Simulation summary

DD-r2SCAN predicts that the fluorine-vacancy pair (FO–VIn) in bixbyite In2O3 (space group Ia-3) (at the In site with 6 O neighbors (average distance 2.19 Å), spin moment 1 μB in the +1 charge state and 0 μB in the 0 charge state) (remark: one charge is never the lowest (negative U); such values missed their lab check) has a vertical photoionization energy (electron release from charge 0) of 2.68 eV. RPBE//rev-vdW-DF2 predicts that the reaction H2* + Cl* → HCl* + H* on Ni-terminated δ-Ni2Si(100) (axes b < a < c) precovered with 5.7 Cl per nm² (lateral cell area: 1.05 nm²) (remark: an adsorbed state may be short-lived) has a reverse activation barrier from the separately adsorbed products of 0.72 eV. HSE06 ΔSCF on r2SCAN+rVV10 geometries predicts that an O atom (in C2H6O3P; bonded to P; accepting 2 H bonds from O) of the adsorbed product of the step O-H* + PO(OMe)3 → O-PO(OMe)2* + MeOH on α-cristobalite SiO2(101) with 4.9 single silanols per nm² (coverage 0.61 per nm²) (remark: its lab check passed, but had no case like this; the product may have lower forms) has a core-level O 1s binding energy (from the vacuum level of the adsorbate-free surface, calibrated to one measured line) of 537.41 eV and a core-level O 1s binding-energy shift (relative to the substrate's own line) of -0.54 eV. HSE06 on r2SCAN geometries gives an O atom (of a hydroxyl; neighbours Ga at 1.87 Å (which has 4 O), Ga at 1.91 Å (4 O); H at 1.009 Å; 1.01 Å from the defect) at interstitial H (charge +1; as a hydroxyl; nearest metals Ga at 2.4 Å, Ga at 2.5 Å, Ga at 2.5 Å, Zn at 3.0 Å and Ga at 3.1 Å) in a-GaZnO (Ga:Zn = 5:1) (remark: such values missed their lab check; a learned potential made the glass; the sign means little, as η is near 1) a quadrupole coupling C_Q of ¹⁷O of 5.21 MHz and a field-gradient asymmetry η of 0.77. PBE0-D3(BJ) on r2SCAN+rVV10 geometries predicts that the reaction B-C + HBr → B-Br + H-C of one molecule with one B-C bond in a-SiBCN (8 at.% H, Si28B24N54C8H10 supercell) (at one 1.61 Å bond picked for a low transition state and for a low product, with the attacked B bonded to 2 N and 1 C, and the leaving C to 4 B at angles of 109°, 111° and 118° to the bond) (remark: not checked against measurements; the glass is a bond-switching model; this glass's gap and easiest reactions may be those of defects) has an energy of the molecule beside the bond before it reacts (relative to the free gas and the empty glass) of -0.77 eV. r2SCAN gives a Ga atom (bonded to 4 O; 3.54 Å from the defect) at an O vacancy (charge +2; the missing O was bonded to 1 In, 2 Ga and 1 Zn; nearest metals In at 2.2 Å, Ga at 2.3 Å, Ga at 2.3 Å, Zn at 2.4 Å and Ga at 3.2 Å) in amorphous multicomponent oxide with In, Ga and Zn cations in a mole ratio of 1:2:1 (remark: not checked against measurements; a learned potential made the glass; includes a lasting rearrangement of the glass; without the cell's charged background, about 0.2 eV higher per unit of positive charge; with the core hole its sign may differ) an initial-state Ga 1s binding-energy shift (relative to its element's mean in the defect-free film) of -0.30 eV and an initial-state Ga 1s binding-energy shift (relative to the same atom without the defect) of -0.14 eV. binary-encounter-Bethe (BEB) theory on G0W0 levels//ωB97X-D3(BJ) gives gaseous WCl3(OH) (name: trichloro(hydroxo)tungsten) (remark: not checked against measurements) a total electron-impact ionization cross section at 10 eV of 0.301 Å², a total electron-impact ionization cross section at 12 eV of 0.655 Å², a total electron-impact ionization cross section at 15 eV of 2.73 Å², a total electron-impact ionization cross section at 20 eV of 6.93 Å², a total electron-impact ionization cross section at 30 eV of 12.4 Å² and a total electron-impact ionization cross section at 50 eV of 16.6 Å². HSE06 predicts that a regular Si-Si bond with added Cl near the interface of Si4O5N2 on Si(001) (z = 1.0 Å into Si, with z = 0 at interface 1) (remark: one site in one model; shallow levels aren't counted; the passivant doesn't stay bonded at the defect) has a stable charge with the Fermi level at the VBM of Si of 1 e and a stable charge with the Fermi level at the CBM of Si of -1 e.